DFT results

LuO8PSbY in I-4m2
functional: hybrid DFT (HSE06)
computed band gap: 4.78 eV